Simulation summary

Sc₅In₂N₇ (No. 12), 33% unlike-species pairs, C2/m ordering by PBE => ΔHf -1.23 eV per atom
ScAuC₂ (No. 129) by PBE => ΔHf 0.25 eV per atom
Ti₃Co₃GeSi₂ (No. 189) by PBEsol (remark: doubtful: it includes the strain energy of another functional's geometry) => ΔHf -0.78 eV per atom
Ni₃Fe (No. 225) by SevenNet-l3i5 (machine-learned potential) => ΔHf 0.00 eV per atom
PbSi₂CGe₂ (No. 44) by TPSS => ΔHf 0.41 eV per atom
Tl3ClBr2 (P-6m2) by PBEsol => ΔHf -0.90 eV per atom
Hf₅N₅O₂ (No. 12) by PBE => ΔHf -2.03 eV per atom
MoSiC₂ (No. 160) by PBE (remark: doubtful: it includes the strain energy of another functional's geometry) => ΔHf 0.26 eV per atom
Mo₃ReS₈ (No. 25) by rev-vdW-DF2 (remark: doubtful: it includes the strain energy of another functional's geometry) => ΔHf -0.89 eV per atom
Cd₅Sn (No. 155) by revPBE => ΔHf 0.04 eV per atom
VMo₃S₆Se₂ (No. 6) by PBE+D3(BJ) => ΔHf -0.92 eV per atom
Cs₆Se₂ICl (No. 187) by LDA => ΔHf -1.26 eV per atom
Cd₂Hg₂S₃Se (No. 8) by PBEsol => ΔHf -0.39 eV per atom
InCuS (No. 67) by LDA => ΔHf -0.03 eV per atom
Li₆CuVF₁₂ (No. 148) by PBE+U => ΔHf -2.94 eV per atom
TaMnPb₂Si₂ (No. 12) by optB88-vdW (remark: doubtful: it includes the strain energy of another functional's geometry) => ΔHf 0.42 eV per atom
Mo₃Co₃SnGeSi₂ (No. 6) by LDA (remark: doubtful: it includes the strain energy of another functional's geometry) => ΔHf -0.15 eV per atom
Ca₂FeNbO₆ (No. 25) by PBE => ΔHf -2.49 eV per atom
RuNiCo (No. 156) by PBEsol (remark: doubtful) => ΔHf 0.16 eV per atom
Nb4Sb2O (P-6m2) by WC => ΔHf -0.44 eV per atom
cubic perovskite strontium tin oxide by MACE-MPA-0 (machine-learned potential) => ΔHf -2.34 eV per atom
NdCo4Al8 (I4/mmm) by PBE => ΔHf -0.48 eV per atom
ZrReS2Se2 (P-6m2) by PBEsol (remark: doubtful: it includes the strain energy of another functional's geometry) => ΔHf -0.70 eV per atom
ordered Si₁.₅Ge₀.₅C (No. 156) by r²SCAN => ΔHf 0.08 eV per atom